Computed values

* Zr2HfS3Se3 (R3, no. 146), 2D sheet, 1 ML: r2SCAN+D3(BJ) mean electron mass 0.46 m_e
* TaScCaBaO6 (F-43m, no. 216): QSGW theoretical band gap 6.08 eV
* UAuSb2 (P4/nmm), In substituting for Sb (8-fold site), 1 in 16: MACE-MPA-0 (machine-learned potential) substitution energy 0.67 eV
* Cu2LuLaO6 (R32, no. 155): DFT (PBEsol) (remark: doubtful: the cell and its end members may not have kept one structure) energy of mixing from LaCuO3 and LuCuO3 in the R-3c structure 14.39 meV/atom